DFT-PBEsol gives adsorbed atomic Br on the (0001) surface of Ru [P63/mmc] (unreconstructed, with the A step (close-packed, with a square microfacet), on the vicinal (01-19) surface with terraces 10.5 Å wide on average, between A and B steps in turn, one Br per 8.1 Å of step, with Br at the step, in an fcc hollow, bonded to 1 Ru of the step's edge and 2 Ru of the terrace) (remark: not checked against measurements; on a coarse k-mesh; may be a saddle) an energy above its best site at the step of 0.20 eV. optB88-vdW//rev-vdW-DF2 predicts that the reaction Pt(CH3)3(Cp)* + H* → Pt(CH3)2(Cp)* + CH4* on Si-terminated PtSi(011) (axes b < a < c) precovered with 2.5 H per nm² (in-plane cell area 1.58 nm²) (remark: the same calculation in rev-vdW-DF2 missed its lab check on clean surfaces' barriers) has an activation barrier from the separately adsorbed reactants of 0.98 eV and an energy of the transition state less that on the clean surface, both relative to the gas of 0.03 eV. DFT-PBEsol predicts that anatase-structured TiO$_2$–GeO$_2$ ordered as a (001) superlattice (5/1 cation monolayers per period, unstressed, I$\bar{4}$m2 phase, axes as in the undistorted anatase cell, a ≤ b) (remark: not checked against measurements) has a lattice constant a of 3.744 Å, a lattice constant b of 3.744 Å, a lattice constant c of 9.625 Å and a volume per formula unit of 33.73 Å³. DFT-r2SCAN predicts that a Ga atom (neighbours O at 1.80, 1.88 and 1.92 Å; H at 1.63 Å; nearest metal In at 2.97 Å; 1.63 Å from the defect) at interstitial H (charge -1; as H on metal; nearest metals Ga at 1.6 Å, In at 2.0 Å, Zn at 3.0 Å, Ga at 3.1 Å and In at 3.5 Å) in amorphous indium gallium zinc oxide with an atomic ratio of In:Ga:Zn = 2:3:1 (remark: such values missed their lab check; a learned potential made the glass; usually not the lowest form at this charge; includes a lasting rearrangement of the glass) has a quadrupole coupling C_Q of ⁷¹Ga of 24.0 MHz and a field-gradient asymmetry η of 0.74. HSE06 ΔSCF on r2SCAN+rVV10 geometries predicts that a Cl atom (bonded to Al of the surface; accepting an H bond from N) of reacted BCl3 (split into BCl2F (with F from the slab, with no bond to the surface) and Cl (on Al)) on AlN(10-10), with one F on each top Al and one H on each top N (coverage 1.08 per nm²) (remark: not checked against measurements; other products may be lower) has a core-level Cl 2p3/2 binding-energy shift (relative to Cl bonded to B in gaseous BCl3) of -1.77 eV. r2SCAN+rVV10 gives wurtzite ZnO with indium substituted on 8.33% of cation sites and a compensating cation-vacancy concentration of 4.17% of cation sites (zero stress, one Zn$_{42}$In$_4$O$_{48}$ special quasirandom structure (SQS), single-domain) (remark: not checked against measurements) a piezoelectric constant e33 of 1.91 C/m², a piezoelectric constant e31 of -0.56 C/m², a piezoelectric constant e15 of -0.46 C/m² and a piezoelectric constant e31,f of a clamped film of -1.73 C/m². RPBE//rev-vdW-DF2 gives the reaction SiH3CH3* → CH3* + SiH3* on Si-terminated tetragonal WSi2(112) precovered with 8.0 Cl per nm² (1.24 nm² cell) (remark: the layer has a lower arrangement that the search missed; the surface itself rearranges; counts from the reactant's rearranged layer; the top may be too high, as its layer is in a higher form than the reactant's; may include a further rebuilding of the surface; only an estimate, as no saddle converged) an energy of the transition state relative to the gas-phase reactant of 4.39 eV and an energy of the transition state less that on the clean surface, both relative to the gas of 2.80 eV. r2SCAN on HSE06 geometries predicts that a nearest-neighbor $\mathrm{Te_{Si}}$–$\mathrm{Ga_{Si}}$ pair in diamond cubic Si [Fd$\bar{3}$m, no. 227] (charge 0, spin 1/2, about C3v symmetry, nucleus: Ga with 3 Si at 2.37 Å and 1 Te at 2.72 Å, part of the defect, 4.32 Å from the atom with the most spin) (remark: the cell is far too small for this state; sensitive to the k-mesh) has a net spin on the atom (in its Voronoi cell) of 0.015 electrons. r2SCAN+rVV10 predicts that charge-compensated K-doped tetragonal Hf$_{0.5}$Zr$_{0.5}$O$_2$ (P42/nmc) with K on 6.25% of cation sites and vacancies on 4.69% of O sites (σ = 0, single SQS configuration, Hf$_{15}$Zr$_{15}$K$_2$O$_{61}$) (remark: not checked against measurements; the tetragonal cell is distorted, and is tetragonal only on average) has a Hill bulk modulus of 198 GPa and a Hill shear modulus of 73 GPa. DD-r2SCAN gives a nearest-neighbor $\mathrm{Ta_{Hf}}$–$\mathrm{C_{O}}$ pair in monoclinic HfO$_2$ [P2$_1$/c, no. 14] (most stable geometry for each charge state) (remark: the supercell may bias an open shell's anisotropy; not checked against measurements) a lowest principal value of the elastic dipole (positive if it expands the crystal) (charge +2, Fermi level at the valence band top) of -4.2 eV, a middle principal value of the elastic dipole (positive if it expands the crystal) (charge +2, Fermi level at the valence band top) of 1.4 eV and a highest principal value of the elastic dipole (positive if it expands the crystal) (charge +2, Fermi level at the valence band top) of 6.2 eV. DFT-PBEsol predicts that a 2-atom Al nanocluster on a bare rutile TiO$_2$(110) support (most favorable adsorption geometry found, cluster unreacted with the surface) (remark: the same calculation in r2SCAN+rVV10 missed its lab check; an atom lies within the surface; the lowest form lies wholly beneath the top layer; the intact adatom is only metastable; the program warned about an electronic state; depends on the slab's thickness) has a binding energy per atom against isolated adatoms (positive if bound) of -0.16 eV and an energy to detach one atom as an isolated adatom of -0.32 eV. rev-vdW-DF2 gives CH$_3$CHOH adsorbed on Mo(110) already carrying 10.7 CO adsorbates per square nanometre (in-plane cell area 1.12 nm²) (remark: this method missed its lab check on clean surfaces; includes a transfer of charge that depends on the cell, and is probably overstated) a formation energy (against CH4(g), H2O(g) and H2(g)) of 1.73 eV. harmonic transition-state theory on RPBE//rev-vdW-DF2 predicts that the reaction Si2H6* → 2 SiH3* on Ni-terminated δ-Ni2Si(100) (axes b < a < c) precovered with 13.4 Si per nm² (in-plane cell area 1.05 nm²) (remark: the reactant is unbound in this method, so this means little) has a log10 of the forward rate constant in s⁻¹ (200 °C) of -0.3, a log10 of the forward rate constant in s⁻¹ (300 °C) of 1.8 and a log10 of the forward rate constant in s⁻¹ (400 °C) of 3.4. r2SCAN+rVV10 predicts that polar orthorhombic (Pca21) Hf0.5Zr0.5O2 with Al on 6.25% of the cation sites and W on 3.12% of the cation sites (stress-free, one quasi-random Zr15Hf14Al2WO64 cell, uniform polarization reversal with the polar and spacer layers swapping roles) (remark: not checked against measurements) has an energy of the reversed state relative to the start, with the dopants left in place of 8.9 meV per formula unit and a spontaneous polarization (half the charge switched along c) of 44.4 μC/cm². PBEsol on HSE06 geometries gives N on O's site next to N on O's site in hexagonal La2O3 [P-3m1] (charge +2, spin 1, on the O site with 6 La at a mean 2.73 Å and the O site with 4 La at a mean 2.39 Å, about Cs symmetry, nucleus: O with 6 La at 2.61 to 2.88 Å, 4.11 Å from the atom with the most spin, mean of 2 alike) an isotropic ¹⁷O hyperfine coupling a of -0.62 MHz, an axial ¹⁷O hyperfine coupling b (A∥ = a + 2b) of -0.71 MHz, a quadrupole coupling eQVzz/h of ¹⁷O of 0.51 MHz and a net spin on the atom (in its Voronoi cell) of 0.011 electrons. DFT-r2SCAN predicts that an O atom (bonded to 1 In, 1 Ga and 2 Zn; 3.27 Å from the defect) at interstitial H (charge +1; as a hydroxyl; nearest metals Zn at 2.4 Å, Zn at 2.4 Å, Zn at 2.5 Å, In at 2.7 Å and Zn at 2.8 Å) in amorphous indium gallium zinc oxide with an atomic ratio of In:Ga:Zn = 1:1:2 (remark: not checked against measurements; a learned potential made the glass; includes a lasting rearrangement of the glass; without the cell's charged background, about 0.2 eV higher per unit of positive charge; with the core hole its sign may differ) has an initial-state O 1s binding-energy shift (relative to its element's mean in the defect-free film) of 0.03 eV and an initial-state O 1s binding-energy shift (relative to the same atom without the defect) of -0.59 eV. LAK on r2SCAN geometries gives an In atom (neighbours O at 2.10, 2.10, 2.12, 2.12 and 2.13 Å; nearest metal Ga at 3.23 Å; 4.43 Å from the defect) at an O vacancy holding one H (charge 0; as H on metal; the missing O was bonded to 3 Ga and 1 Zn; nearest metals Ga at 1.7 Å, Ga at 1.9 Å, Ga at 2.5 Å, Zn at 2.7 Å and Ga at 3.6 Å) in amorphous indium gallium zinc oxide with an atomic ratio of In:Ga:Zn = 1:4:1 (remark: not checked against measurements; a learned potential made the glass; it may ionize in a larger cell; the isotropic part lacks core polarization; this form is never the stable one in HSE06) an isotropic ¹¹⁵In hyperfine coupling of 58.4 MHz, a principal ¹¹⁵In hyperfine value (smallest in size) of 57.8 MHz, a principal ¹¹⁵In hyperfine value (middle in size) of 57.9 MHz and a principal ¹¹⁵In hyperfine value (largest in size) of 59.6 MHz. r2SCAN molecular dynamics predicts that one impact of a neutral 50 eV Ar atom on amorphous SiO$_2$ slab bearing 1.4 free OH groups per square nanometer (polar angle 30° from the surface normal, flight line 1.65 Å from O 0.6 Å down from the top and 1.90 Å from Si 1.2 Å down from the top, slab temperature 0 K, depth = distance below the highest host atom, negative if above) (remark: one trajectory, not a mean; a learned potential made the glass) has a depth of the projectile (at 0.8 fs) of -2.71 Å, a depth of the projectile (at 5 fs) of -2.15 Å, a depth of the projectile (at 9.2 fs) of -1.58 Å, a depth of the projectile (at 13.5 fs) of -1.03 Å, a depth of the projectile (at 17.8 fs) of -0.49 Å and a depth of the projectile (at 22.3 fs) of 0.01 Å. r2SCAN+rVV10//rev-vdW-DF2 gives the reaction SiH3N(CH3)2* → SiH2N(CH3)2* + H* on Si-terminated CoSi2(111) precovered with 2.7 Me-amd per nm² (1.49 nm² cell, Me-amd: N,N'-dimethylacetamidinate) (remark: the same calculation in rev-vdW-DF2 missed its lab check on clean surfaces' barriers; the layer has a lower arrangement that the search missed; the clean surface was searched harder than the layer; it binds differently on the clean surface; the clean surface's cell may differ in width; the clean surface's value is doubtful) an energy of the transition state less that on the clean surface, both relative to the gas of 0.97 eV. PBE0-D3(BJ)/SMD//B3LYP-D4 predicts that Si–Cl bond rupture by F⁻(aq) in the post-halogen-etch silicon model cluster Si(SiH$_3$)$_3$–Cl (associative pathway, 4 additional explicit waters, etchant concentration 1 mol/L) (remark: this method missed its lab check; rough, as its top isn't a saddle) has a Gibbs energy barrier at 25 °C (largest rise from the reactants or any minimum reached first) of 32.8 kJ/mol and a log10 of the Eyring rate per bond in s⁻¹ (25 °C, 1 mol/L of etchant) of 7.1. HISS predicts that an O vacancy with added 2 H near the interface of Si4O5N2 on Si(001) (1.5 Å into the amorphous Si4O5N2 from interface 1) (remark: one site in one model; shallow levels aren't counted) has a stable charge across the gap of Si of 0.00 e. r2SCAN+rVV10 predicts that the etch step (*Ge)(*Si)(*SiF)GeF + H(g) → (*Si)(*SiF)GeHF + *Ge• (H• breaking the Ge-Ge back bond) on (2×1) Si$_{0.5}$Ge$_{0.5}$(100) with one fluorine atom chemisorbed on each atom of the surface dimers (at a site with one Ge that starts bonded to F at 1.75, Si at 2.40, Si at 2.47 and Ge at 2.43 Å, whose 2.43 Å bond breaks, 1.22 nm² cell) (remark: one random arrangement of the alloy) has a change in the cell's outward dipole (with the products adsorbed, from the surface before the step) of 0.16 e Å. DFT-HSE06 gives wurtzite Al0.67Sc0.33N with Ca on 4.17% of the cation sites and Hf on 4.17% of the cation sites (stress-free, one quasi-random Al28Sc16Hf2Ca2N48 cell) a longitudinal sound speed along c at open circuit of 8.11 km/s. r2SCAN+rVV10 gives the band of the Al-O stretch of OH bonded to Al (one mode per cell) at the reacting site before the step O-H* + SiMe3(NMe2) → O-SiMe3* + HNMe2 on hydroxylated α-Al2O3(1-102), with 4.1 terminal OH and 4.1 bridging OH per nm² (1.2 nm² cell) a mean length of the stretching bonds of 1.789 Å and a Cartesian force constant between the bond's two atoms (along the bond) of 13.5 eV/Å².